diamond cubic elemental silicon, interstitial Tc (Tc$_{\mathrm{i}}$), charge -1, spin 1, about Td symmetry, nucleus: Si with 4 Si at 2.35 to 2.36 Å, 4.49 Å from the atom with the most spin, mean of 12 alike / DD-PBE0 on HSE06 geometries (remark: sensitive to the k-mesh) / spin-up minus spin-down electron count in the atom's Voronoi cell 0.011 electrons
4H-carborundum (P6$_3$mc), Zn-for-Si substitution (Zn$_{\mathrm{Si}}$), 4H polytype, charge 0, spin 1, on the hexagonal site of Si, about Cs symmetry, nucleus: Si with 4 C at 1.87 to 1.90 Å, 3.71 Å from the atom with the most spin, mean of 2 alike / HSE06 / spin-up minus spin-down electron count in the atom's Voronoi cell 0.009 electrons / integrated s spin density inside the atomic PAW sphere -0.003 electrons / d-projected spin magnetization within the atom's PAW sphere 0.010 electrons